DFT results

monoclinic HfO2(11-1) on a cubic TiN(100) substrate by r2SCAN+rVV10 (remark: this method missed its lab check) -> static dielectric constant ε⊥ of the film perpendicular to its plane 17.0
P63/mmc Pt2B(10-10) on Pm-3m PbTiO3(100) by r2SCAN+rVV10 -> smallest cross-interface atomic separation 1.31 Å, interface dipole potential step ΔV 1.89 eV
tetragonal InGaP2(100) [zincblende (110)] on orthorhombic SrSnO3(001) by r2SCAN+rVV10 with HSE06 band edges -> barrier height for holes going from InGaP2 to SrSnO3 2.58 eV, barrier height for electrons going from SrSnO3 to InGaP2 0.79 eV
V(110) bonded to HfC(110) (rock salt structure) by r2SCAN+rVV10 -> interfacial spacing d 1.48 Å
monoclinic Bi2In4S9(001) on a rhombohedral KLaO2(10-14) substrate by r2SCAN+rVV10 -> separation work 0.73 J m⁻², smallest cross-interface atomic separation 2.25 Å, interface dipole potential step ΔV 1.93 eV
tetragonal CdZnTe2(112) [zincblende (110)] contacted by β-W(110) by r2SCAN+rVV10 with HSE06 band edges (remark: this method failed a lab check: a barrier's change between two metals on one substrate) -> n-type barrier height 0.69 eV, p-type barrier height 0.84 eV
Pt3Pb on diamond(001) by DFT (r2SCAN) -> interfacial energy 3.55 J m⁻²
film of YCo5 on GaN(000-1) by r2SCAN with HSE06 band edges (remark: this method failed its lab check) -> n-type barrier height 0.99 eV, p-type barrier height 2.16 eV
crystalline Mo3Au on amorphous HfSiO4 with 2 O/nm² between them by r2SCAN with HSE06 band edges (remark: a learned potential made the glass; doubtful) -> p-type barrier height 3.849 eV
film of CoSi2 on CdS(0001) by r2SCAN with HSE06 band edges (remark: this method failed a lab check: a barrier's change between two contacts on one III–V crystal; this method failed a lab check: a barrier's change between two nitrides or other such compounds on Si or Ge) -> n-type barrier height 0.51 eV, p-type barrier height 1.66 eV
substitutional Ti on the Ni site at the NiSi(010)/Si(001) interface, 1.69×10¹⁴ atoms/cm² by hybrid DFT (HSE06) (remark: another sort of site lies lower; an idealized interface; the same calculation in r2SCAN failed its lab check) -> E(Ni site, 2nd NiSi atomic layer) − E(main interface site) 0.00 eV, site energy for Si-site substitution in the third atomic plane of NiSi (referenced to the main interfacial site) 0.02 eV, relative energy (Ni site in bulk-like NiSi vs. main interface site) 1.09 eV
interface of In0.0625Ga0.9375As0.8125Sb0.1875 with GaAs0.1875Sb0.8125 grown on InP(001) by HSE06 + SOC -> barrier height for electrons going from In0.0625Ga0.9375As0.8125Sb0.1875 to GaAs0.1875Sb0.8125 0.475 eV, barrier height for holes going from In0.0625Ga0.9375As0.8125Sb0.1875 to GaAs0.1875Sb0.8125 -0.410 eV, calculated band gap Eg of In0.0625Ga0.9375As0.8125Sb0.1875 0.565 eV, calculated band gap Eg of GaAs0.1875Sb0.8125 0.630 eV